Simulation summary

HSE06 on r²SCAN geometries run on In-Ga-Zn oxide (amorphous, 4:1:1 metal atomic ratio), O atom (bonded to 1 In and 3 Zn; 2.74 Å from the defect) at an O vacancy (charge +2; the missing O was bonded to 1 In, 1 Ga and 2 Zn; nearest metals In at 2.3 Å, Zn at 2.4 Å, Zn at 2.5 Å, Ga at 3.1 Å and Zn at 3.2 Å) (remark: such values missed their lab check; a learned potential made the glass; includes a lasting rearrangement of the glass) finished: ¹⁷O QCC (C_Q) = 2.39 MHz
ωB97M-V//ωB97X-D3(BJ) run on gaseous SiF3(SMe), name: trifluoro(methanethiolato)silane (remark: not checked against measurements) finished: VIE = 10.23 eV, adiabatic ionization potential = 9.77 eV, adiabatic electron affinity EA_ad (anion fragments into a weakly bound complex) = 0.68 eV
r²SCAN ΔSCF run on alpha-alumina (space group R-3c, no. 167), C_Al–V_O complex, charge +3, atom: C with 3 O at 1.29 to 1.30 Å, part of the defect (remark: such values missed their lab check; less sure, as charge may have moved towards the hole) finished: C 1s core-level binding energy shift relative to substitutional C on the Al site in charge state +1 = 0.67 eV, final-state contribution to the C 1s core-level shift relative to C on the Al site in charge state +1 = 0.17 eV
harmonic transition-state theory on r²SCAN+rVV10//rev-vdW-DF2 run on the reaction CH2N* → HCN* + H* on Si-terminated IrSi(011) (axes b < a < c) (remark: the same calculation in rev-vdW-DF2 missed its lab check on barriers) finished: log10 of the forward rate constant in s⁻¹ at 200 °C = 1.0, log10 of the forward rate constant in s⁻¹ at 300 °C = 2.9, log10 of the forward rate constant in s⁻¹ at 400 °C = 4.1, log10 of the reverse rate coefficient in s⁻¹ per surface site at 300 °C, for unit coverages of the reacting species = 1.5
r²SCAN molecular dynamics run on α-cristobalite SiO2(101) with 4.9 single silanols per nm², then modified (added HCl: 3.7 per nm²), recoil ejection of HCl from the surface, kick along the outward normal to the group HCl as a whole, which has no covalent bonds to the surface and whose Cl is outermost, 1.63 nm² cell at 0 K, one trajectory after a recoil of 0.7592 eV finished: E_kin,⊥(HCl) at t = 26.8 fs = 0.66 eV, E_kin,⊥(HCl) at t = 55.3 fs = 0.51 eV, E_kin,⊥(HCl) at t = 86.8 fs = 0.38 eV, E_kin,⊥(HCl) at t = 124.3 fs = 0.28 eV, E_kin,⊥(HCl) at t = 169.3 fs = 0.20 eV, E_kin,⊥(HCl) at t = 221.8 fs = 0.14 eV
r²SCAN+rVV10 run on a rearranged form of bare monoclinic HfO2(001), after adsorbing 8.5 HF per nm², 1.05 nm² cell (remark: a rebuilt layer, which a real surface needn't reach) finished: mean net atomic charge (Bader) of added F with 2 Hf neighbors = -0.78 e, ⟨d(F–Hf)⟩ for added F bonded to 2 Hf = 2.131 Å
r²SCAN+rVV10 run on polar o-Hf0.5Zr0.5O2 with 6.25% of the cations replaced by Ti, uniform switching with polar-spacer interchange, (001) film, ε_biax = -2%, one quasirandom Hf15Zr15Ti2O64 cell finished: mean anion travel with respect to the cation sublattice = 0.608 Å, effective anion charge averaged over the switching path = -2.04 e
r²SCAN-D4//ωB97X-D3(BJ) run on the gas-phase dissociative electron attachment e⁻ + Ir(MeCp)(chd) → Ir(chd) + MeCp⁻, chd: 1,3-cyclohexadiene (remark: not checked against measurements) finished: 0 K thermochemical threshold energy = 3.68 eV
r²SCAN+rVV10 run on BaTiO3(001) thin-film capacitor (polar tetragonal P4mm phase) with Rh-terminated RhAl(001) electrodes at zero bias (short circuit), 17 cation planes thick, ending in BaO, CsCl-type RhAl strained to fit the film, abrupt single-domain model, at the interface that the polarization points toward (remark: not checked against measurements; the electrode is strained by up to 5.7%) finished: distance between the film's outermost cation plane and the first electrode plane = 3.02 Å, buckling of the first electrode layer = 0.05 Å, electrode Bader charge (half nearest the interface) = -1.63 e/nm², average atoms-in-molecules (AIM) charge q(O) of the film's outermost oxygen = -1.23 e, Δz_max of the film's O beyond its outermost cations = -0.13 Å
RPBE ΔSCF on r²SCAN+rVV10 geometries run on bare Co(0001) slab, S atom (in C2H5S; bonded to C, and to 3 Co of the surface) of reacted EtSH (split into C2H5S (on Co) and H (on Co)), θ = 1.19 nm⁻² (remark: its lab check passed, but had no case like this; other products may be lower) finished: S 2p3/2 BE (vs. EF, one-point calibration to experiment) = 162.25 eV
PBE0-D3(BJ)//ωB97X-D3(BJ) run on pre-reaction complex of the gas-phase reaction Si(OCH3)3(CH2CH2CH3) + SiH(OSiH3)3 → SiH(OCH3)2(CH2CH2CH3) + Si(OCH3)(OSiH3)3, singlet; second reactant: a molecular model of a hydride; surface modeled: silica (remark: not checked against measurements) finished: enthalpy relative to the separated reactants at 298 K = -31.9 kJ/mol
DD-PBE0 on HSE06 geometries run on wurtzite gallium nitride (space group P6_3mc, no. 186), Cr_Ga center, charge +1, spin 1, about C3v symmetry, nucleus: Ga with 4 N at 1.93 to 2.00 Å, 3.18 Å from the atom with the most spin, mean of 3 alike finished: CQ(⁶⁹Ga) = 17.7 MHz, spin density integrated over the atom's Voronoi cell = 0.007 electrons
CCSD(T)//PBE0-D3(BJ) run on gas-phase reaction SiH3(CF3) → SiH3 + CF3 finished: reaction enthalpy for bond cleavage at 298 K = 354.3 kJ/mol
a collision-limit estimate on ωB97M(2)//PBE0-D3(BJ) run on the gas-phase reaction SiH3(SMe) → SiH3 + SMe (remark: not checked against measurements) finished: log10(k∞,max/s⁻¹) at 200 °C = -21.0, log10(k∞,max/s⁻¹) at 300 °C = -14.3, log10(k∞,max/s⁻¹) at 400 °C = -9.5
ωB97M-V//r²SCAN+rVV10 run on zinc-blende ZnS(110), with one H2S for each top Zn, a third of them split into SH and H, etch step *Zn + *SH + HBr(g) → *Zn-Br + H2S(g) (HBr turning SH into H2S), 1.22 nm² cell (remark: not checked against measurements; includes a rearrangement after desorption; the product is barely a minimum; the reference surface relaxed to a lower form) finished: ΔE_des of the gaseous product = -0.53 eV
transition-state theory on optB88-vdW//r²SCAN+rVV10 run on W(110) (clean surface), HfI4 adsorbed on a full inhibitor layer of butanethiol (bound by BuSH → C4H9* + S* + ½ H2; 2.7 per nm²), less one molecule per cell,, at a gas pressure of 10 Pa, in a 1.48 nm² simulation cell (remark: not checked against measurements; with estimated vibrations) finished: log10 of the equilibrium site occupancy (fraction of sites) by the intact molecule at 250 °C, neglecting reactions = 0.0
r²SCAN+rVV10 run on clean Rh(111) slab, etch step ClF3(g) → Cl (on 3 Rh) + 2 F (each on 1 Rh) + F (on 3 Rh) (ClF3 breaking its Cl-F bond), surface area of 0.99 nm² per cell (remark: r2SCAN+rVV10's magnetism here may be an artefact) finished: zero-point energy correction to the reaction energy, from separated reactants to product = -0.04 eV
PBE0-D3(BJ)/SMD//B3LYP-D4 run on conversion of HF and GeH(OH)(GeH3)2 to GeH4 and GeHF(OH)(GeH3) in an aqueous medium, undissociated solutes at 1 mol L⁻¹ in pure water, no explicit solvent molecules (remark: checked against only a few measurements; the continuum hydrates HF too weakly) finished: Gibbs free energy change for the reaction at 25 °C = -35.5 kJ/mol
transition-state theory on r²SCAN+rVV10 run on Cu(111) (clean surface), full inhibitor layer of 1,3-diisopropylimidazol-2-ylidene (bound by IiPr → IiPr*), surface cell area 1.48 nm², 1.3 molecules nm⁻² (remark: this method missed its lab check on layers' densities and losses) finished: log10(k_des/s⁻¹) for molecular desorption at 150 °C = -6.7, log10(k_des/s⁻¹) for molecular desorption at 250 °C = -2.0, log10(k_des/s⁻¹) for molecular desorption at 350 °C = 1.2, log10(k_des/s⁻¹) for molecular desorption at 450 °C = 3.5
r²SCAN+rVV10 run on P21/c monoclinic HfO2 with 6.25% Gd and 3.12% Si cation-site substitution and 1.56% compensating O-site vacancies, zero stress, one Hf29Gd2SiO63 special quasirandom structure (SQS) finished: average Bader charge of Gd = 2.19 e, average Bader charge of Hf = 2.72 e, average Bader charge of Si = 3.30 e, average Bader charge of O = -1.37 e
RPBE//r²SCAN+rVV10 run on α-AlF3(01-12) at the pentacoordinated surface site, ligand transfer F* + SiHCl(CH3)2 → Cl* + SiHF(CH3)2, which hands Cl to a top Al atom (originally bonded to 5 F), surface area of 1.92 nm² per cell (remark: not checked against measurements) finished: E_ads of the reactant prior to reaction (more negative = stronger binding) = -0.05 eV, ΔE from separated reactants to adsorbed products, prior to desorption = 0.30 eV
DFT-PBEsol run on rutile TiO2 with 1 Al for Ti and 1 interstitial H in 8 formula units, lowest arrangement found, (110) film at 0% biaxial strain, space group P1 (remark: not checked against measurements) finished: total-energy difference (strained minus stress-free cell) = 0.0 meV per formula unit, average in-plane normal stress (positive in tension) = 0.0 GPa
HISS + transition-state theory with r²SCAN prefactors run on V_O+2H complex in a-InGaZnO (In:Ga:Zn = 1:1:4), site-averaged value (remark: a learned potential made the glass; not checked against measurements; a larger cell would probably lower r2SCAN's barrier at some sites) finished: log10 of the per-second rate, lowest barrier, for 2 M–H → H2 at charge 0 and 100 °C = -11.0, log10 of the per-second rate, lowest barrier, for 2 M–H → H2 at charge 0 and 250 °C = -4.0, log10 of the per-second rate, lowest barrier, for 2 M–H → H2 at charge 0 and 400 °C = -0.1
PBE0-D3(BJ)//ωB97X-D3(BJ) run on gas-phase dissociative electron attachment e⁻ + dmbd → CH3C(CH2)C(CH)CH3⁻ + H, parent molecule: 2,3-dimethyl-1,3-butadiene (remark: not checked against measurements) finished: 0 K thermochemical threshold energy = 3.70 eV